Compound  System  Theory  Remark  Bader charge on Na at the site of attack [e]  AIM charge on the departing oxygen atom [e]  Bader charge on the O atom of the molecule [e]  AIM charge on the hydrogen atom being transferred [e]
Na₂Si₂O₅ with an amorphous structure  reaction Na-O + H2O → Na-OH + H-O of one molecule with one Na-O bond, at one 2.48 Å bond picked for a low transition state, with the attacked Na bonded to 4 O, and the leaving O to 1 Si and 3 Na at angles of 96°, 120° and 121° to the bond, at the transition state  r2SCAN+rVV10  a learned potential made the glass; other bonds change too; leaves out any barrier to the bond's final parting  0.89  -1.49  -1.39  0.65